First-principles data

At the PBEsol+SOC level, NiAs-type AlAs (remark: doubtful: it includes the strain energy of another functional's geometry) shows an energy relative to zinc blende of 169.9 meV per atom.

According to rSCAN, 2H-Si$_{0.5}$Ge$_{0.5}$ has an energy relative to zinc blende of 14.32 meV per atom.

At the hybrid DFT (HSE06) level, BP in P6$_{3}$/mmc (remark: doubtful: it includes the strain energy of another functional's geometry) shows an energy relative to zinc blende of 1366 meV per atom.